Calculated properties

compound; space group; case; theory; remark; result; experiment
ordered Cd0.5Hg0.5S0.5Te0.5; P4/mmm, No. 123; P = 4.5 GPa; PBE; -; "DOS near EF (about ±0.2 eV) 0.281 states/eV per atom; ⟨vF⟩ 7.353 10⁵ m/s"; -
Nb3Cr2Ga11Al2; Cmmm; -; PBE; -; formation energy per atom -0.21 eV/atom; -
zinc-blende AlP; F-43m, No. 216; -; PBEsol; -; "length of lattice vector a 5.471 angstrom; mass per unit volume 2.350 g/cm3; average nearest-neighbor distance ⟨dNN⟩ 2.369 angstrom"; a = 5.45 Å (300 K), density 2.38 g/cm³ (zincblende)
Zn2AsI; R3m; -; PBE+D3(BJ); -; lowest Γ-point phonon frequency excluding acoustic modes (imaginary reported as negative) 37.67 cm^-1; -
ordered AlP0.875As0.125; Cm, No. 8; (010) in-plane biaxial strain of +1%; GLLB-SC; doubtful; reciprocal of the direction-averaged inverse hole effective mass 0.438 m_0; -
ordered In0.5Sc0.5N; P3m1, No. 156; lattice fixed to that of InGaN2; PW91; -; calculated Eg^dir 0.917 eV; -
Hf2N2O; I4/mmm, No. 139; -; r2SCAN; -; average volume per atom 17.2 A^3/atom; -
MgGeSn4O6; P4mm, No. 99; P = 3 GPa; LDA; -; reciprocal of the direction-averaged inverse hole effective mass 1.173 m_0; -
Ta3VSi4; Pmmm, No. 47; -; r2SCAN; -; calculated electronic band gap 0.00 eV; -
GeSb2S2Te2; R3m; -; r2SCANh; -; calculated electronic band gap 0.78 eV; -
BaSnS2; P21/c; +2% uniaxial strain along [010]; rev-vdW-DF2; -; electron effective mass 0.62 m_0; -
BaMnPBi; I4/mmm; -1.5% uniaxial strain along [001]; PBE; not the ground state; "length of lattice vector a 4.406 angstrom; c-axis lattice parameter 22.75 angstrom; mass per unit volume 6.502 g/cm3; average nearest-neighbor distance ⟨dNN⟩ 2.884 angstrom; distance from phosphorus to the closest atom in its first coordination shell 2.452 angstrom; longest P–neighbour distance in the first coordination sphere 2.452 angstrom"; -